Computed values

[PBEsol] ordered Cs0.5Rb0.5H2N (Pm), +1.5% biaxial strain in the (001) plane: energy relative to the unstrained cell = 0.387 meV/atom, mean in-plane stress, positive in tension = 0.220 GPa
[r2SCAN] C3Cd2N6Zn (C2/m), +2% biaxial strain in the (010) plane: energy relative to the unstrained cell = 6.825 meV/atom, mean in-plane stress, positive in tension = 4.392 GPa
[CHGNet 0.3.0+D3(BJ) (machine-learned potential)] Rb4HClBr2 (P2/m), -1% uniaxial strain along [001]: energy relative to the unstrained cell = 0.149 meV/atom, uniaxial stress, positive in tension = -0.128 GPa
[r²SCAN+D3(BJ)] HfS2Se4Zr2 (P3m1), +1.5% biaxial strain in the (0001) plane, other dimensions held: energy relative to the unstrained cell = 5.172 meV/atom, mean in-plane stress, positive in tension = 2.187 GPa
[CHGNet 0.3.0 (machine-learned potential)] CuPd2Zn (Fm-3m), -1.6% biaxial strain in the (110) plane: energy relative to the unstrained cell = 3.757 meV/atom, mean in-plane stress, positive in tension = -2.784 GPa
[PBE0+SOC] In7P6Sb (R3m), +4.5% shear strain between [1-100] and [11-20]: energy relative to the unstrained cell = 6.700 meV/atom, shear stress = 1.750 GPa
[PBEsol] Ti3InN (Pm-3m), -1% biaxial strain in the (001) plane: energy relative to the unstrained cell = -0.345 meV/atom, mean in-plane stress, positive in tension = -0.514 GPa
[PBEsol] Al2In2N3P (Cm), +0.5% uniaxial strain along [001]: energy relative to the unstrained cell = 0.180 meV/atom, uniaxial stress, positive in tension = 0.771 GPa
[PET-MAD-S 1.6+D3(BJ) (machine-learned potential)] BPSi2 (I-42d), +1.2% uniaxial strain along [100]: energy relative to the unstrained cell = 1.140 meV/atom, uniaxial stress, positive in tension = 1.992 GPa
[rVV10] Br4F4Pb3Sn (Cm), -0.8% uniaxial strain along [010]: energy relative to the unstrained cell = 0.284 meV/atom, uniaxial stress, positive in tension = -0.438 GPa
[PBEsol] rock-salt GaN (Fm-3m), -3% biaxial strain in the (111) plane, other dimensions held: energy relative to the unstrained cell = 34.73 meV/atom, mean in-plane stress, positive in tension = -21.13 GPa
[r²SCAN+D3(BJ)] N6Zn (P21/c), +1% biaxial strain in the (001) plane: energy relative to the unstrained cell = 0.357 meV/atom, mean in-plane stress, positive in tension = 0.442 GPa
[vdW-DF2] Ba2FN (R-3m), +2.4% biaxial strain in the (0001) plane, other dimensions held: energy relative to the unstrained cell = 9.046 meV/atom, mean in-plane stress, positive in tension = 2.571 GPa
[MACE-MPA-0 (machine-learned potential)] full-Heusler Co2MnSi, +4.5% biaxial strain in the (110) plane, other dimensions held: energy relative to the unstrained cell = 56.82 meV/atom, mean in-plane stress, positive in tension = 16.25 GPa
[revTPSS] body-centered cubic molybdenum, +1.6% biaxial strain in the (111) plane (remark: doubtful): energy relative to the unstrained cell = 11.74 meV/atom
[r²SCAN+rVV10] ε-InSe (P-6m2), +1% uniaxial strain along [11-20]: energy relative to the unstrained cell = 0.539 meV/atom, uniaxial stress, positive in tension = 0.585 GPa
[PBEsol] rock-salt BaTe (Fm-3m), -1.5% biaxial strain in the (001) plane: energy relative to the unstrained cell = 5.860 meV/atom, mean in-plane stress, positive in tension = -1.425 GPa
[HSE06] L12 Fe3Pt, +3% biaxial strain in the (111) plane, other dimensions held (remark: doubtful: the cells may be in different spin or electronic states, so their differences needn't come from the stated change): energy relative to the unstrained cell = -56.02 meV/atom, mean in-plane stress, positive in tension = 3.434 GPa
[PET-OMat-S (machine-learned potential)] CuGaMg2Se4 (I-42m), +0.8% uniaxial strain along [110]: energy relative to the unstrained cell = 0.309 meV/atom, uniaxial stress, positive in tension = 0.487 GPa
[r2SCAN] ScAl2CNO (R-3m), +3% uniaxial strain along [11-20], other dimensions held: energy relative to the unstrained cell = 11.64 meV/atom, uniaxial stress, positive in tension = 10.88 GPa
[SevenNet-0 (machine-learned potential)] AlCa2F8 (C2/m), +3% shear strain between [100] and [010]: energy relative to the unstrained cell = 0.329 meV/atom, shear stress = 0.295 GPa
[MACE-MPA-0 (machine-learned potential)] C4SiTa2W (P3m1), +1.6% biaxial strain in the (0001) plane, other dimensions held: energy relative to the unstrained cell = 8.107 meV/atom, mean in-plane stress, positive in tension = 6.070 GPa
[r²SCAN+D4] zinc-blende cadmium telluride (F-43m), +1.5% uniaxial strain along [110]: energy relative to the unstrained cell = 0.942 meV/atom, uniaxial stress, positive in tension = 0.577 GPa
[r²SCAN+D3(BJ)] ordered MgS0.4Te0.6 (I-4m2), +3.6% shear strain between [110] and [001]: energy relative to the unstrained cell = 2.428 meV/atom, shear stress = 0.775 GPa
[AM05] MgZrN2 (I41/amd), -2% biaxial strain in the (001) plane: energy relative to the unstrained cell = 13.74 meV/atom, mean in-plane stress, positive in tension = -9.934 GPa
[r2SCAN] RhTeY (F-43m), -1.6% biaxial strain in the (111) plane: energy relative to the unstrained cell = 6.758 meV/atom, mean in-plane stress, positive in tension = -2.929 GPa
[GAM] Be4CsP3 (P4/mmm), +2% uniaxial strain along [100]: energy relative to the unstrained cell = 2.888 meV/atom, uniaxial stress, positive in tension = 2.752 GPa
[TPSS] MgGeN2 (magnesium germanium nitride) (R3m), +1% uniaxial strain along [0001], other dimensions held: energy relative to the unstrained cell = -0.100 meV/atom, uniaxial stress, positive in tension = 2.995 GPa
[MACE-MPA-0 (machine-learned potential)] Bi2BrO4Tm (P4/mmm), +1.5% biaxial strain in the (001) plane, other dimensions held: energy relative to the unstrained cell = 5.961 meV/atom, mean in-plane stress, positive in tension = 3.535 GPa
[PBEsol] TlInSeCl6 (I-4), -0.8% uniaxial strain along [001]: energy relative to the unstrained cell = 0.096 meV/atom, uniaxial stress, positive in tension = -0.151 GPa
[r2SCAN] Al2AsO8P (Cmmm), +3.6% shear strain between [001] and [100]: energy relative to the unstrained cell = 8.477 meV/atom, shear stress = 8.894 GPa
[mBEEF] zinc-blende CdSe (F-43m), +1% uniaxial strain along [110]: energy relative to the unstrained cell = 0.321 meV/atom, uniaxial stress, positive in tension = 0.519 GPa